crystal & symmetry & case & functional & remark & WF [eV] & measured \\
\hline
Zr$_{3}$O$_{2}$ & - & thin film exposing the (10$\bar{1}$1) face, around 12 Å in thickness & hybrid DFT (HSE06) & doubtful: this k-mesh is coarse for a metal & 2.78 & - \\
monoclinic ordered Ta$_{0.5}$Nb$_{0.5}$P & Pc, #7 & (010) facet, d$_{slab}$ = 4.7 Å & SCAN+rVV10 & doubtful & 4.65 & - \\
Rh5AgIn4 & P4/mmm & (101) surface, 9.4 Å film & r²SCAN+rVV10 & - & 4.01 & - \\
RuPtNi2Al2 & - & (110) film, about 8 Å thick & DFT (r2SCAN) & - & 4.91 & - \\
SrNiAl2 & R-3m & (11-20) surface, 6.3 Å film & hybrid DFT (HSE06) & - & 3.60 & - \\
monoclinic MnFe$_{2}$Pt$_{8}$ & C2/m, #12 & (001) facet, d$_{slab}$ = 11.8 Å & DFT-PBEsol & - & 4.93 & - \\
tetragonal FeBi$_{2}$ & I4/mcm, #140 & (101) facet, d$_{slab}$ = 8.7 Å & HSE12 & - & 4.03 & - \\
tetragonal Mg$_{4}$In$_{4}$Sn & I4/mmm, #139 & (001) facet, d$_{slab}$ = 8.8 Å & v2-sregTM & - & 3.95 & - \\
Sr3Au2Sn & P4/mmm & (110) surface, 8.0 Å film & DFT-PBEsol & - & 2.79 & - \\
VMo$_{2}$ & - & thin film exposing the (010) face, approx. thickness: 11 Å, orientation: {110} (parent cubic basis) & hybrid DFT (HSE06) & - & 4.64 & - \\
tetragonal Ca$_{8}$Y & I4/mmm, #139 & (001) facet, d$_{slab}$ = 5.4 Å & hybrid DFT (HSE06) & - & 2.65 & - \\
tetragonal PtSi & I4/mcm, #140 & (110) facet, d$_{slab}$ = 11.6 Å & DFT (r2SCAN) & - & 4.30 & PtSi (Pnma): work function 4.97 eV \\
rhombohedral Zn$_{2}$In$_{2}$S$_{5}$ & R3m, #160 & ultrathin sheet, 1-layer slab & r²SCAN+SOC & doubtful & 3.58 & - \\
hexagonal YRhIn & P$\bar{6}$2m, #189 & (10$\bar{1}$0) facet, d$_{slab}$ = 6.4 Å & DFT (r2SCAN) & - & 3.25 & - \\
beta-Nb$_{2}$C & - & (10$\bar{1}$0) facet, d$_{slab}$ = 15.6 Å & rev-vdW-DF2 & - & 3.92 & - \\
orthorhombic Pd$_{4}$Te & Fdd2, #43 & (010) facet, d$_{slab}$ = 9.9 Å & DFT-PBEsol & - & 4.65 & - \\